Computed values

Crystal & Space group & System & Method & Remark & Result \\
\hline
the gas-phase reaction ScF3 + NH3 → ScF2(NH2) + HF & - & - & ωB97M-V//PBE0-D3(BJ) & not checked against measurements & reaction enthalpy at 298 K 115.2 kJ mol⁻¹; ΔG (298 K, 1 bar) 115 kJ mol⁻¹; ΔG (500 K, 1 bar) 113 kJ mol⁻¹; ΔG (700 K, 1 bar) 111 kJ mol⁻¹ \\
amorphous ternary oxide containing gallium and zinc in a mole ratio of 1 to 5 & - & Zn atom (with a share of the trapped electrons; neighbours O at 1.94, 2.00 and 2.16 Å; nearest metal Zn at 2.54 Å; 3.7 Å from the defect) at interstitial H (charge -1; as a hydroxyl; nearest metals Zn at 2.4 Å, Zn at 2.4 Å, Zn at 2.6 Å, Zn at 2.6 Å and Zn at 3.3 Å) & LAK on r2SCAN geometries & such values missed their lab check; a learned potential made the glass; it may ionize in a larger cell; metals trap two of the electrons, and in HSE06 such forms are almost never as stable as charge +1; includes a lasting rearrangement of the glass & ⁶⁷Zn quadrupolar coupling constant C_Q 19.2 MHz; EFG tensor asymmetry 0.86 \\
clean Si0.5Ge0.5(001)-2×1 & - & band of the Si-H stretch of SiH bonded to two Cl and Si (one mode per cell) at the reacting site after the step SiH2Cl2(g) → SiHCl2* + H* (at the two atoms of one dimer (bare Si and bare Si)), cell covering 2.5 square nanometres & GGA-PBEsol & the product may have lower forms & average length of the stretching bonds 1.496 Å \\
monoclinic HfO$_2$ & - & C$_\text{O}$ center, 3-fold Hf-coordinated O site, mean distance 2.08 Å, total magnetic moment 0 μB for q = +4 and 1 μB for q = +3, metastable configuration for q = +4 & r²SCAN & it has rearranged away from the named sites; such barriers missed their lab check, and real ones can be far lower & electron capture barrier E$_b$ (classical, CCD, initial charge state q = +4) 0.81 eV; Marcus barrier for electron capture in charge state +4 0.61 eV \\
reactant complex of the gas-phase reaction Ru(tmm)(CO)2 + Si(OH)3(Si(OH)3) → Ru(Si(OH)3)2(tmm)(CO)2 & - & singlet; second reactant: a molecular model of an oxygen vacancy, which is an Si-Si bond; surface modeled: silica; tmm: trimethylenemethane & ωB97M-V//ωB97X-D3(BJ) & not checked against measurements & enthalpy relative to the separated reactants at 298 K -92.4 kJ mol⁻¹ \\
pristine TiC(100) & - & reaction BuSH → SBu* + H* (by S-H scission; BuSH = butanethiol), 1.21 nm² periodic slab, gas held at 10 Pa & transition-state theory on optB88-vdW//r2SCAN+rVV10 & r2SCAN+rVV10 missed its lab check on sticking probabilities; the product can fall back, so it assumes a further step that takes 1 s & common logarithm of the net per-site reaction rate in s⁻¹ at 150 °C, competition from other reactions ignored 3.7; common logarithm of the net per-site reaction rate in s⁻¹ at 250 °C, competition from other reactions ignored 0.4; common logarithm of the net per-site reaction rate in s⁻¹ at 350 °C, competition from other reactions ignored -1.9; common logarithm of the net per-site reaction rate in s⁻¹ at 450 °C, competition from other reactions ignored -3.5 \\
a single Cu adatom at a B step (with a triangular microfacet), with Mn in every second site of its edge, of Cu(111) & - & - & transition-state theory on r2SCAN+rVV10 with PBEsol's prefactor & this method missed its lab check on barriers; the added element's arrangement is assumed & adatom jump rate per path on the terrace at 25 °C 8.6e+10 s⁻¹ \\
otherwise hydrogen-covered silicon (110) face & - & band of the Si-H stretch of SiH bonded to Ge and two Si (one mode per cell) at the reacting site before the step SiH2Cl* → SiH* + HCl(g) (at two bonded surface atoms (Ge-SiH2Cl and Ge-H)), cell covering 1.3 square nanometres & rev-vdW-DF2 & - & average length of the stretching bonds 1.505 Å \\
decomposition of adsorbed SiBr$_3$N(CH$_3$)$_2$ to adsorbed SiBr$_2$N(CH$_3$)$_2$ and adsorbed Br on the silicon-terminated (10$\bar{1}$1) face of hexagonal MoSi$_2$ & - & - & r2SCAN+rVV10//rev-vdW-DF2 & the same calculation in rev-vdW-DF2 missed its lab check; the saddle is mainly another motion than the bond's breaking & activation energy from the adsorbed reactant 0.66 eV; apparent activation energy relative to the gas-phase reactant -0.09 eV \\
neutral S atom interacting with a neutral Ni atom in vacuum & - & lowest-lying electronic state obtained & scalar-relativistic r2SCAN & - & energy of the highest occupied orbital at an internuclear distance of 0.5 Å -5.95 eV; energy of the highest occupied orbital at an internuclear distance of 0.6 Å -6.39 eV; energy of the highest occupied orbital at an internuclear distance of 0.7 Å -6.19 eV; energy of the highest occupied orbital at an internuclear distance of 0.8 Å -5.85 eV; energy of the highest occupied orbital at an internuclear distance of 0.9 Å -5.58 eV; energy of the highest occupied orbital at an internuclear distance of 1 Å -5.29 eV \\
(0001)-oriented α-Al$_2$O$_3$ with its surface hydroxylated to 15.3 bridging OH per nm² & - & C atom (in C2F3O2; bonded to 3 F and C) of the adsorbed product of the step OH* + CF3COOH → O2CCF3* + H2O, adsorbate coverage of 0.73 per nm² & PBEsol ΔSCF on r2SCAN+rVV10 geometries & not checked against measurements; the product may have lower forms & C 1s CLS vs. the C site with 3 F and one C as bonded neighbors in gas-phase CF$_3$COOH -2.30 eV \\
16-formula-unit anatase TiO$_2$ cell containing 1 Sr_Ti and 2 F_O & - & lowest-energy configuration found, relaxed to zero stress, space group P$\bar{4}$m2, parent anatase axes with a ≤ b, single domain at 0 K and constant strain & LDA & the same calculation in r2SCAN+rVV10 missed its lab check & ⟨ε$_s$⟩ 37.0; total (electronic + ionic) dielectric constant along a 43.2; static permittivity ε$_b$ 43.2; static permittivity ε$_c$ 24.7 \\
Al(CH3)Cl2(ads) → AlCl2(ads) + CH3(ads) on Ru(0001) & - & - & optB88-vdW//rev-vdW-DF2 & the same calculation in rev-vdW-DF2 missed its lab check; no saddle, as the path falls straight to the products & maximum energy along the proposed reaction path, relative to the gas-phase reactant -2.08 eV \\
Ta$_2$Se & P4/nmm & cell and coordinates from the r²SCAN meta-GGA & r2SCAN with spin–orbit coupling & without dispersion, so weakly bound layers or chains may lie too far apart & ⟨v$_F$⟩ 2.38 ×10⁵ m/s \\
gas-phase dissociative electron attachment e⁻ + MoCl3(OtBu) → MoCl2(OtBu) + Cl⁻ & - & - & r2SCAN-D4//ωB97X-D3(BJ) & not checked against measurements & thermochemical onset at 0 K 0.07 eV \\
wurtzite-type Al$_{0.67}$Sc$_{0.33}$N with boron substituted on 4.17% of the cation sites & - & fully relaxed, single Al$_{30}$Sc$_{16}$B$_2$N$_{48}$ SQS & r2SCAN+rVV10 & - & √(C$_{33}$^D/ρ) 8.90 km s⁻¹ \\
TaN(001)/a-HfO$_2$/TaN(001) stack with an interstitial O & - & N = 8.0×10¹³ cm⁻², inside the electrode at 3.3 Å from interface 1 & GGA-PBEsol & one site in one model & net atomic charge of O from Bader analysis -1.23 e \\
Ru/Si-terminated RuSi(110) (CsCl structure) with one Si atom at a depth of 4.2 Å replaced by As & - & - & rev-vdW-DF2 & - & perpendicular height of arsenic measured from the outermost atoms of the clean surface -4.19 Å; displacement Δr of As from its nominal lattice site 0.02 Å; As–Ru NN distance 2.50 Å; As–Si NN distance 2.96 Å; As Bader charge 0.17 e; maximum relaxation distance of any host atom 0.06 Å \\
amorphous In-Ga-Zn oxide (In:Ga:Zn = 1:3:6) & - & Zn atom (bonded to 4 O; to 5 O without the defect; 3.78 Å from the defect) at an O vacancy holding one H (charge -1; as H on metal; the missing O was bonded to 2 Ga and 2 Zn; nearest metals Ga at 1.3 Å, Zn at 1.8 Å, Zn at 2.0 Å, Zn at 3.1 Å and Ga at 3.6 Å) & r²SCAN & not checked against measurements; a learned potential made the glass; metals trap two of the electrons, and in HSE06 such forms are almost never as stable as charge +1; includes a lasting rearrangement of the glass; without the cell's charged background, about 0.2 eV higher per unit of positive charge; with the core hole its sign may differ & initial-state ΔBE(Zn 1s) vs. the Zn mean in the defect-free film -0.20 eV; initial-state Zn 1s core-level shift (CLS) from the same atom's binding energy in the pristine structure -0.10 eV \\
amorphous WO$_3$ slab with a surface OH density of 4.1 per nm², modeling the native oxide on tungsten & - & reaction Ru(tmm)(CO)3 → Ru(tmm)(CO)2* + CO (Ru(tmm)(CO)3 = tricarbonyl(trimethylenemethane)ruthenium) at a full inhibitor layer of butylphosphonic acid (bound by BuPO3H2 + OH* → PC4H10O3* + H2O; 1.4 per nm²), less one molecule per cell,, 1.46 nm² periodic slab, gas held at 10 Pa & transition-state theory on HSE06-D3(BJ)//r2SCAN+rVV10 & not checked against measurements; an unconfirmed saddle; one patch of a glass that a learned potential made; with estimated vibrations & log10[k(250 °C)/s⁻¹] for the adsorbed precursor state reacting -2.9 \\
polar orthorhombic (Pca21) ZrO$_2$ with Mg on 3.12% of the cation sites and compensating vacancies on 1.56% of the O sites & - & ε = -2% (biaxial), (001) film, Zr$_{31}$MgO$_{63}$ SQS supercell, uniform P reversal, oxygen moving across the cation planes via a Pbcm structure & r²SCAN & the same calculation in r2SCAN+rVV10 missed its lab check; real films switch at far lower fields & E$_c$,int from the path's maximum slope, forward direction 14.0 MV/cm; ideal coercive field from the steepest point of the switching energy profile, backward 14.0 MV/cm \\
gas-phase abstraction reaction of WOCl$_4$ with CH$_3$ to give WOCl$_3$ and CH$_3$Cl & - & - & PBE0-D3(BJ)//ωB97X-D3(BJ) & the same calculation in ωB97M-V missed its lab check on transition metals' reaction enthalpies; strong spin-orbit coupling is left out & enthalpy of reaction at 298 K -64.6 kJ mol⁻¹ \\
CH$_2$N(C)CH$_2$* → CH$_2$NC* + CH$_2$* on Ni-terminated δ-Ni$_2$Si(100) (b < a < c) & - & - & r2SCAN+rVV10//rev-vdW-DF2 & the same calculation in rev-vdW-DF2 missed its lab check & activation energy from the adsorbed reactant 1.25 eV \\
a stack of MoS2, WS2 and WS2 (bottom to top) in AbA BaB AcA stacking & - & sites lettered from the bottom, anions in capitals, strained to a common lattice & rev-vdW-DF2 & not checked against measurements & lattice parameter 3.168 Å; interlayer binding energy E$_b$ per interface 22.56 meV/Å²; Δφ (electrostatic potential in vacuum, above minus below) -25.8 mV; vertical electric polarisation P_2D (upwards taken as positive) -0.228 pC/m \\
amorphous 5:1:6 indium-gallium-zinc oxide & - & O atom (bonded to 1 In and 3 Zn; 2.79 Å from the defect) at an O vacancy holding one H (charge -1; as H on metal; the missing O was bonded to 1 In, 1 Ga and 2 Zn; nearest metals Zn at 1.9 Å, Ga at 1.9 Å, In at 2.2 Å, Zn at 2.3 Å and Zn at 3.4 Å) & r²SCAN & not checked against measurements; a learned potential made the glass; it may ionize in a larger cell; metals trap two of the electrons, and in HSE06 such forms are almost never as stable as charge +1; without the cell's charged background, about 0.2 eV higher per unit of positive charge; with the core hole its sign may differ & initial-state ΔBE(O 1s) vs. the O mean in the defect-free film 0.12 eV; initial-state O 1s core-level shift (CLS) from the same atom's binding energy in the pristine structure 0.13 eV \\
gaseous ZrF4(py) & - & name: tetrafluoro(pyridine)zirconium & ωB97M-V//ωB97X-D3(BJ) & - & C 2p character of the orbital vacated on vertical ionization 98 %; r$_{rms}$ of the orbital vacated on vertical ionisation 1.7 Å \\
amorphous InGaZnO4 of low density (4.75 g/cm³) & - & H atom (neighbours Ga at 1.59 Å (which has 3 O); nearest O at 2.63 and 2.70 Å) at an O vacancy holding one H (charge -1; as H on metal; the missing O was bonded to 1 In and 2 Ga; nearest metals Ga at 1.6 Å, Ga at 1.8 Å, In at 2.3 Å, Zn at 3.2 Å and Zn at 3.2 Å) & HSE06 on r2SCAN geometries & such values missed their lab check, which had only other elements; a learned potential made the glass; metals trap two of the electrons, and in HSE06 such forms are almost never as stable as charge +1 & NQCC C_Q for ²H 0.063 MHz; EFG tensor asymmetry 0.20 \\
zinc-blende InAs & F-43m & Be on In's site, with the pure elements as reservoirs & HSE & not checked against measurements & formation energy (E$_F$ = E$_g$/2) 0.89 eV; equilibrium charge state for a mid-gap Fermi level -1 e; defect formation energy ΔH$_D$,q (q = -1, E$_F$ = E$_V$) 1.10 eV \\
bare CoSi2(111), ending in a Si-Co-Si trilayer & - & intact adsorbed Si(OEt)4, coverage 0.91 per nm² & r2SCAN on r2SCAN+rVV10 geometries & - & adsorbate-modified work function 3.29 eV \\
gas-phase DEA channel TaCl$_5$(py) + e⁻ → TaCl$_5$⁻ + py & - & py: pyridine & B2GP-PLYP-D3(BJ)//ωB97X-D3(BJ) & not checked against measurements & thermochemical onset at 0 K -1.05 eV \\
amorphous Si$_{46}$N$_{32}$C$_{26}$H$_{28}$ (SiCN:H, [H] = 21 at.%) & - & one Xe atom, site: bottleneck of one cell, ring atoms: 10 Si, 5 C, 5 N, center to nearest atom of undisturbed glass: 1.66 Å, closest contact: Xe–H 2.37 Å & r2SCAN+rVV10 & the glass is a bond-switching model; counted from a lower form of the glass & hop length d over the migration barrier 5.2 Å; Δr$_{max}$ of the glass atoms (initial to final state of the jump) 0.7 Å; single-hop migration barrier from the shallower site (coarser settings) 0.03 eV; diffusion barrier of that individual hop from its more stable site, with coarser settings 4.26 eV \\
the reaction MoCp(CO)2(NO)* + O* → Mo(cyclo[CCHCHCHCH])(CO)2(NO)* + OH* on Mo(110) & - & - & rev-vdW-DF2 & this method missed its lab check; a much lower path may exist; further bonds break past the saddle & activation energy relative to the separately adsorbed reactants 2.59 eV \\